Calculated properties

YLuZr (P3m1) / HSE06 hybrid DFT / volume 28.7 Å^3/atom
SrAsH (P21/m, monoclinic), -0.8% biaxial strain in the (010) plane / HSE06 hybrid DFT / computed Eg (direct) 1.353 eV / strain energy 0.616 meV atom⁻¹ / average in-plane stress (tensile positive) -0.557 GPa
MgCo2Al3 (P4/mmm), on the lattice of MgRu2Al3 / DFT-LDA / net spin moment 0.11 μ_B/atom
ordered Hg0.2Zn0.8Te (R3m, rhombohedral), at 1 GPa / HSE06 hybrid DFT (remark: without LO-TO splitting) / highest-frequency Γ mode without LO–TO splitting 200 cm^-1
Ni2Cu3Al2 (C2/m, monoclinic) / BEEF-vdW / computed band gap 0.00 eV
BaAgCuZn (R3m, rhombohedral) / DFT (PBEsol) / DOS within ~0.2 eV of EF 0.545 states/eV per atom / shear modulus (VRH average) 18.84 GPa / isotropic Young's modulus in the Voigt–Reuss–Hill (VRH) scheme 49.90 GPa / elastic tensor component C11 92.88 GPa / elastic tensor component C12 40.90 GPa / elastic tensor component C13 24.99 GPa
Mo2BSn (P63/mmc, hexagonal) / DFT-LDA / computed band gap 0.00 eV
Cu3O (P6322, hexagonal) / r2SCAN meta-GGA / softest optical mode frequency at q = 0 (negative if unstable) 75.38 cm^-1
Zr2VC3 (P4/mmm, tetragonal) / r2SCAN meta-GGA / volume 11.8 Å^3/atom
MgBe5S2Te4 (P3m1, trigonal), +1.5% uniaxial strain along [0001] / DFT (PBEsol) / strain energy 1.847 meV atom⁻¹ / uniaxial tensile stress (negative in compression) 1.884 GPa
Pt6Te3Se (R3) / MACE-MPA-0 (machine-learned potential) / softest optical mode frequency at q = 0 (negative if unstable) 33.19 cm^-1
Nb2IrRh (P4/mmm, tetragonal) / MS2 / volume 15.6 Å^3/atom
ScRuCoP2 (I-4m2, tetragonal) / PBEsol+DMFT / computed band gap 0.00 eV
LiSeSbS (Pm, monoclinic) / PET-OMat-S (machine-learned potential) / volume 23.9 Å^3/atom
Rb3TlCl4 (I4/mmm, tetragonal) / rev-vdW-DF2 / θD from elastic constants 157.9 K
Hg4Zn3Se2Te5 (R3m, rhombohedral), +2.4% biaxial strain in the (11-20) plane / GAM / strain energy 5.799 meV atom⁻¹ / average in-plane stress (tensile positive) 1.192 GPa